First-principles data

reaction Rh(CH2CHCHCH2)(Cp)* → Rh(CH2CHCHCH)(Cp)* + H* on Rh(111) precovered with 10.2 O per nm², 1.57 nm² cell | r²SCAN+rVV10//rev-vdW-DF2 (remark: the same calculation in rev-vdW-DF2 missed its lab check on clean surfaces' barriers; the slab's lower magnetic state isn't used; it binds differently on the clean surface) | energy of the transition state less that on the clean surface, both relative to the gas: 2.23 eV
wurtzite GaN co-doped with Be (4.17% of cation sites) and Hf (4.17% of cation sites), stress-free, one quasi-random Ga44Be2Hf2N48 cell, single domain | r2SCAN (remark: the same calculation in r2SCAN+rVV10 missed its lab check) | piezoelectric constant d33: 2.8 pm/V | piezoelectric constant d31: -1.4 pm/V | piezoelectric constant d15: -2.7 pm/V | piezoelectric constant d33,f of a clamped film (along c): 2.06 pm/V
silicon (Si), Sn(Si)-Te(Si) pair, charge +1, spin 1/2, about C3v symmetry, nucleus: Te with 3 Si at 2.62 to 2.63 Å and 1 Sn at 2.83 Å, part of the defect, 2.62 Å from the atom with the most spin | DD-PBE0 on HSE06 geometries (remark: probably depends on the cell's size) | net spin on the atom (in its Voronoi cell): 0.021 electrons
ordered Hf0.5Zr0.5O2 (Pc, #7), La(Hf)-V(O) pair, polar orthorhombic phase, Hf and Zr in alternate (001) planes, charge +1, on the O site with 2 Hf at 2.04 to 2.13 Å and 1 Zr at 2.17 Å | r2SCAN (remark: such values missed their lab check) | initial-state O 1s binding-energy shift from the perfect crystal (one atom 2.4 Å from the defect's centre): -0.02 eV | initial-state O 1s binding-energy shift from the perfect crystal (one atom 2.5 Å from the defect's centre, the lower in value of 2 sorts there): 0.01 eV | initial-state O 1s binding-energy shift from the perfect crystal (one atom 2.5 Å from the defect's centre, the higher in value of 2 sorts there): 0.53 eV | initial-state O 1s binding-energy shift from the perfect crystal (one atom 2.7 Å from the defect's centre): -0.09 eV | initial-state O 1s binding-energy shift from the perfect crystal (one atom 2.8 Å from the defect's centre): -0.01 eV | initial-state O 1s binding-energy shift from the perfect crystal (one atom 2.9 Å from the defect's centre): 0.34 eV
quartz-type germanium dioxide, F(O)-Si(Ge) pair, charge 0, spin 1/2, about C1 symmetry, nucleus: O with 2 Ge at 1.74 to 1.77 Å, 1.77 Å from the atom with the most spin | r²SCAN on HSE06 geometries (remark: this charge is never the stable one) | quadrupole coupling eQVzz/h of ¹⁷O: -6.59 MHz | net spin on the atom (in its Voronoi cell): 0.117 electrons
gaseous Mg(EtCp)F, name: (ethylcyclopentadienyl)fluoromagnesium | binary-encounter-Bethe (BEB) theory on Hartree-Fock orbitals with an ωB97M-V threshold (remark: this method missed its lab check) | peak total electron-impact ionization cross section: 18.2 Å²
aminated m-HfO2(001) with 3.8 bridging NH2/nm² and 3.8 bridging OH/nm², O atom (bonded to H and C, and to Hf of the surface; accepting an H bond from N, donating an H bond to O) of intact adsorbed MeOH, coverage 0.95 per nm² | PBEsol ΔSCF on r²SCAN+rVV10 geometries (remark: not checked against measurements; the surface is metastable, as it has a lower form) | core-level O 1s binding-energy shift (relative to O bonded to H and C in gaseous MeOH): -1.04 eV
CH2CCHCCH adsorbed on Ir(100) | rev-vdW-DF2 | zero-point energy change on adsorption: 0.08 eV | net Bader charge on the adsorbate: -0.55 e | work function change on adsorption (one adsorbate per 1.19 nm²): -0.72 eV | highest harmonic wavenumber of the adsorbate: 3077 cm-1
amorphous indium zinc oxide with an atomic In:Zn ratio of 1:3, O atom (neighbours Zn at 1.91 Å (which has 4 O), Zn at 1.91 Å (4 O), In at 2.05 Å (6 O)), defect-free, quenched sample 6, 1 eV broadening, energy scale calibrated to ZnO's measured peak | LAK with a full core hole on r²SCAN geometries (remark: such values missed their lab check; a learned potential made the glass) | onset of the O K-edge absorption (where the cross-section reaches 0.25 Mb): 531.33 eV | centroid of the O K-edge absorption (over 528 to 548 eV): 538.42 eV | peak energy of the O K-edge absorption (1st of 2 peaks): 532.9 eV | peak energy of the O K-edge absorption (2nd of 2 peaks): 536.6 eV
[WO2(C6H5O)(OH)2]⁻(aq), trigonal bipyramidal, singlet, ligand bound by 1 phenolic O; ligand, in any protonation state: phenolate | ωB97M-V/SMD//B3LYP-D4 with no outer waters | intrinsic atomic orbital charge on W: 2.09 e | intrinsic atomic orbital charge on the phenolate ligand: -0.52 e | mean intrinsic atomic orbital charge per hydroxide ligand: -0.49 e | mean intrinsic atomic orbital charge per oxo ligand: -0.79 e | intrinsic atomic orbital charge on the most positive H: 0.402 e
interstitial In near the interface of amorphous SiO2 on amorphous InGaZnO4 (model 2), 0.6 Å into the amorphous SiO2 from interface 1, bonded to 6 O at charge +3, bonded to 6 O at charge +1, Fermi level at the VBM of amorphous InGaZnO4, against tetragonal In | HISS (remark: one site in one model; includes a wider rearrangement of the stack; not converged with the cell's size; a hybrid's energy for a metal is a doubtful reference; not checked against measurements) | formation energy (charge +3): -8.70 eV
cubic silicon carbide (SiC) (F-43m, #216), Li interstitial at the perfect screw (0°) dislocation, Burgers vector 1/2⟨110⟩, line along ⟨110⟩, core structure: glide set, reconstructed with a double period, one defect per 12.3 Å of line | HSE06 on r²SCAN geometries (remark: the same calculation in r2SCAN missed its lab check in Si) | binding energy to the dislocation (positive if they attract, Fermi level 0.49 eV above the valence band): 0.71 eV | binding energy to the dislocation (positive if they attract, Fermi level 2.23 eV above the valence band): 1.30 eV
MgO (Fm-3m), Sc on Mg's site next to Ti on Mg's site, charge +1, spin 1, about C2v symmetry, nucleus: O with 5 Mg at 2.08 to 2.12 Å and 1 Ti at 2.16 Å, 2.16 Å from the atom with the most spin, mean of 2 alike | PBEsol on HSE06 geometries (remark: the sign means little, as η is near 1) | quadrupole coupling eQVzz/h of ¹⁷O: 0.45 MHz
cristobalite-like germanium diselenide (I-42d, #122), Pd(i) | r²SCAN+rVV10 with HSE06 band edges (remark: a lower state may be missing; less sure for a partly filled d or f shell) | transition level above valence band (+1/0): 0.97 eV | transition level below conduction band (+1/0): 1.41 eV
diamond (carbon), Os(C), charge -1, spin 1/2, about C3v symmetry, nucleus: C with 4 C at 1.50 to 1.56 Å and 1 Os at 2.49 Å, 2.49 Å from the atom with the most spin, mean of 3 alike | HSE06 | isotropic ¹³C hyperfine coupling a: -10.7 MHz | axial ¹³C hyperfine coupling b (A∥ = a + 2b): -0.69 MHz | net spin on the atom (in its Voronoi cell): 0.010 electrons | net s spin on the atom (in its PAW sphere): -0.002 electrons | net p spin on the atom (in its PAW sphere): -0.005 electrons
(110) face of bare copper, ordered monolayer of the amine C8H19N (R-NH2 → RNH2*, R = octyl) | BEEF-vdW on rev-vdW-DF2 geometries (remark: this kind of calculation missed its lab check) | packing density with the lowest energy per molecule (out of 3.72, 4.46 and 5.58): 3.72 molecules/nm²
amorphous In-Ga oxide (In:Ga = 1:5), O atom (bonded to 1 In and 2 Ga; 2.86 Å from the defect) at an O vacancy holding one H (charge +1; as H on metal; the missing O was bonded to 1 In and 2 Ga; nearest metals Ga at 1.9 Å, Ga at 2.1 Å, In at 2.2 Å, Ga at 3.6 Å and Ga at 3.6 Å) | r2SCAN (remark: not checked against measurements; a learned potential made the glass; without the cell's charged background, about 0.2 eV higher per unit of positive charge; with the core hole its sign may differ) | initial-state O 1s binding-energy shift (relative to its element's mean in the defect-free film): -0.33 eV | initial-state O 1s binding-energy shift (relative to the same atom without the defect): 0.12 eV
elementary reaction Ta(CH3O)3(NH2)* + H* → Ta(CH3O)2(NH2)* + CH3OH* on ε-TaN(10-11) with N termination | optB88-vdW//rev-vdW-DF2 (remark: this method puts whole depositions too far uphill) | reaction energy (each species adsorbed separately): 1.65 eV
low-cristobalite SiO2(101) (single-silanol coverage: 4.9 nm⁻²), loss peak (mostly the O-H stretch of hydrogen-bonded OH2 bonded to Mg) in the infrared difference spectrum (after less before, reacting groups only, field normal to the surface, 20 cm-1 line width) of the step Mg-O-H* + HfCl4 → Mg-O-HfCl3* + HCl (earlier: MgCp2 binds at O-H and loses Cp as CpH, then H2O replaces the grafted group's Cp with OH, releasing CpH), 1.6 nm² cell | r²SCAN+rVV10 (remark: not checked against measurements; other bonds also changed, which the equation doesn't show; the product may have lower forms) | infrared intensity lost (per cell, as that of one line of the same height): 200 km/mol
2H-molybdenum diselenide, Ni(Mo) | HSE06 (remark: this method missed its lab check on levels) | zero phonon line (electron capture at charge 0): 0.83 eV | relaxation energy (electron capture at charge 0): 0.03 eV | emission peak if radiative (electron capture at charge 0): 0.81 eV | emission width at 300 K (electron capture at charge 0): 0.09 eV
SiH3Cl(a) → SiH2Cl(a) + H(a) on Si-terminated NiSi2(111) predosed to a coverage of 9.5 Cl atoms/nm², 1.15 nm² cell | RPBE//rev-vdW-DF2 (remark: the surface itself rearranges; the layer rearranges into a higher form than its reference, and a lower one may exist) | reverse activation barrier from the separately adsorbed products: 1.07 eV | energy of the transition state relative to the gas-phase reactant: 2.87 eV
amorphous indium gallium oxide with an atomic In:Ga ratio of 1:2, O atom (bonded to 2 In and 1 Ga; 3.01 Å from the defect) at an O vacancy (charge +2; the missing O was bonded to 2 In and 1 Ga; nearest metals In at 1.6 Å, Ga at 2.6 Å, In at 2.6 Å, Ga at 3.1 Å and Ga at 3.6 Å) | r2SCAN (remark: such values missed their lab check; a learned potential made the glass; includes a lasting rearrangement of the glass) | quadrupole coupling C_Q of ¹⁷O: 6.35 MHz | field-gradient asymmetry η: 0.35
perovskite BaTiO3:K,Nb with 1 K_Ba and 1 Nb_Ti per 8 formula units, one quasi-random cell, stress-free, space group Cm, pseudocubic axes a ≤ b ≤ c, single domain at 0 K and fixed strain | LDA (remark: the same calculation in r2SCAN+rVV10 missed its lab check; the cell is polar, so this may be a frozen ferroelectric's response) | lowest principal static permittivity: 53.9 | middle principal static permittivity: 88.0 | highest principal static permittivity: 90.5
heavily iodine-doped SnO2 (P42/mnm) with 1.04% oxygen-site substitution (5.7×10²⁰ cm⁻³), periodic array of neutral dopants, at the undoped r2SCAN lattice, site symmetry m, no spin-orbit coupling | r2SCAN (remark: not checked against measurements; another form is close in energy, and other methods may prefer it) | band velocity relative to the undoped band's (corrected for the array's band folding, at the Fermi surface): 0.98 | spectral weight kept by the unfolded band (at the Fermi surface): 96 % | share of the band on I (at the Fermi surface): 1.2 % | share of the band on the replaced atom before doping (at the Fermi surface): 0.5 %
surface-hydroxylated α-Al2O3(0001) with bridge-bonded OH at an areal density of 15.3 nm⁻², band of the bend of OH bonded to two Al (the higher in wavenumber of 2 such; 2 modes per cell) at the reacting site before the step O-SiMe3* + TiCl4 → O-TiCl3* + SiMe3Cl (earlier: SiMe3(NMe2) binds at O-H and loses NMe2 as HNMe2), 1.4 nm² cell | rev-vdW-DF2 (remark: not checked against measurements) | infrared intensity (per cell, field normal to the surface): 82 km/mol
Ga single atom + 21.8° 5/7 tilt GB (N-N bonds) in free-standing h-BN monolayer | rev-vdW-DF2 on r²SCAN+rVV10 geometries (remark: the same calculation in r2SCAN+rVV10 missed its lab check) | binding energy (at its deepest site, against the free atom, positive if bound): 0.62 eV | energy relative to the free atom (at the transition state for passing through): 1.95 eV | energy relative to an adatom on the pristine sheet (at its deepest site): -0.31 eV | energy relative to an adatom on the pristine sheet (at the transition state for passing through): 2.26 eV
amorphous gallium zinc oxide with an atomic Ga:Zn ratio of 1:5, Zn atom (bonded to 4 O; 3.93 Å from the defect) (the lower in coupling of 2 such) at an O vacancy holding one H (charge +1; as H on metal; the missing O was bonded to 1 Ga and 3 Zn; nearest metals Zn at 1.7 Å, Zn at 2.1 Å, Zn at 2.2 Å, Ga at 3.0 Å and Zn at 3.4 Å) | r2SCAN (remark: such values missed their lab check; a learned potential made the glass) | quadrupole coupling C_Q of ⁶⁷Zn: -15.9 MHz | field-gradient asymmetry η: 0.51
amorphous indium zinc oxide with an atomic In:Zn ratio of 1:5, H atom (neighbours Zn at 1.71 Å (which has 3 O), Zn at 1.73 Å (4 O); nearest O at 2.61 and 2.62 Å) at an O vacancy with one H 2.1 Å away (charge 0; as H on metal; the missing O was bonded to 4 Zn; the metals nearest to the vacant site are Zn at 1.9 Å, Zn at 2.0 Å, Zn at 2.1 Å, Zn at 2.4 Å and Zn at 2.7 Å) | HSE06 on r²SCAN geometries (remark: not checked against measurements; a learned potential made the glass; it may ionize in a larger cell; this form is never the stable one in HSE06) | isotropic ¹H hyperfine coupling: 42.8 MHz | principal ¹H hyperfine value (smallest in size): 41.0 MHz | principal ¹H hyperfine value (middle in size): 41.1 MHz | principal ¹H hyperfine value (largest in size): 46.4 MHz
bare CoSi2(111) slab whose topmost trilayer is Si–Co–Si, Si atom (bonded to 3 H, and to Co and Si of the surface) of intact adsorbed SiH3, coverage 0.91 per nm² | PBEsol ΔSCF on r²SCAN+rVV10 geometries (remark: not checked against measurements) | core-level Si 2p3/2 binding-energy shift (relative to Si bonded to 4 H in gaseous SiH4, after adding the adsorbate-free surface's work function): -1.95 eV
bare monoclinic ZrO2(-111), surface Zr atom (bonded to 6 O, and to N of the adsorbate; 0.9 Å below the adsorbate-free surface's top heavy atom; one of 2 alike) beside intact adsorbed Ti(NMe2)4, coverage 0.75 per nm² | r²SCAN on r²SCAN+rVV10 geometries | Bader charge of Zr (ground state): 2.63 e | Bader charge of Zr (with the core hole, counting its charge): 2.65 e | range of the initial-state Zr 3d5/2 shifts over the like atoms (highest less lowest): 0.18 eV
V_O + 2H defect close to the HfSiO4/Si(001) interface, 0.4 Å into the amorphous HfSiO4 from interface 1, the upper (001) face of Si against HfSiO4 | r2SCAN (remark: one site in one model; a lower structure may be missing; its depth differs with its charge; not checked against measurements) | binding energy (positive if bound) relative to 2 free H atoms (charge +2 before and after): 5.68 eV
clean GaN(10-10), C atom (bonded to 3 H and C; one of 2 alike) of intact adsorbed AlMe2(OiPr), coverage 1.01 per nm² | r²SCAN ΔSCF on r²SCAN+rVV10 geometries (remark: not checked against measurements; at best metastable, as a reacted form is lower) | core-level C 1s binding-energy shift (relative to C bonded to 3 H and C in gaseous AlMe2(OiPr)): -0.79 eV | initial-state part of the C 1s shift (relative to C bonded to 3 H and C in gaseous AlMe2(OiPr)): 0.43 eV | final-state (screening) part of the C 1s shift (relative to C bonded to 3 H and C in gaseous AlMe2(OiPr)): -1.22 eV